First-principles data

1. am-InGaZnO$_{4}$, Ga atom (bonded to 6 O; 3.79 Å from the defect) at interstitial H (charge +1; as a hydroxyl; nearest metals Ga at 2.4 Å, Zn at 2.4 Å, Zn at 2.5 Å, Zn at 2.8 Å and Ga at 2.9 Å): DFT-r2SCAN (remark: such values missed their lab check; a learned potential made the glass) quadrupole interaction constant C_Q of the ⁷¹Ga nucleus 11.9 MHz, EFG asymmetry parameter η 0.16